Calculated properties

monoclinic SiO2 (space group Cc), under biaxial strain of +1.5% in the (001) plane by DFT-HSE06 (remark: doubtful) → m_h* (harmonic average over directions) 2.425 m0
monoclinic PdNiSr2S4 (space group C2/m), in the unit cell of Sr2NiPdSe4 by DFT-PBEsol (remark: doubtful: the gap is so narrow that the bands may be inverted) → m_h* (harmonic average over directions) 2.918 m0
high-pressure clinoenstatite (MgSiO3) (space group C2/c), +1.8% shear strain between [001] and [010] by DFT-r2SCAN (remark: doubtful) → m_h* (harmonic average over directions) 2.629 m0
titanite-type CaGe2O5 (space group C2/c), under biaxial strain of -1.2% in the (100) plane by DFT-PBEsol → m_h* (harmonic average over directions) 2.517 m0, elastic strain energy 3.625 meV per atom, average in-plane stress (σ_xx + σ_yy)/2 (tensile > 0) -3.963 GPa
orthorhombic CdNa2SiSeS3 (space group Cmc21) by DFT-r2SCAN → m_h* (harmonic average over directions) 1.223 m0, ΔE vs. Cm order -1.138 meV per atom
monoclinic Ti2Gd2O7 (space group C2/m) by DFT-PBEsol (remark: doubtful) → m_h* (harmonic average over directions) 1.274 m0
monoclinic ZrPbO3 (space group P21/m), uniaxially strained by +1.2% along [010] by DFT-r2SCAN (remark: doubtful) → m_h* (harmonic average over directions) 1.062 m0
monoclinic PbSnCaSrTe4 (space group P2/m), +3% [010] uniaxial strain, lateral dimensions fixed by MVS → m_h* (harmonic average over directions) 0.358 m0
C12H36Cl12O6S6Tc3 (space group P-1), at 3 GPa by vdW-DF-cx (remark: doubtful) → m_h* (harmonic average over directions) 5.438 m0
cubic perovskite TiPbO3 by r2SCAN+rVV10 → m_h* (harmonic average over directions) 0.443 m0
tetragonal BiGaRh2Nb2 (space group I-42d) by DFT-PBEsol → m_h* (harmonic average over directions) 0.435 m0, Voigt–Reuss–Hill shear modulus 62.01 GPa, Young's modulus E in the Hill approximation 165.4 GPa, elastic stiffness coefficient c11 239.0 GPa, elastic stiffness coefficient c12 130.2 GPa
triclinic C16H14IN3O2 (space group P1) by vdW-DF-cx (remark: doubtful) → m_h* (harmonic average over directions) 5.804 m0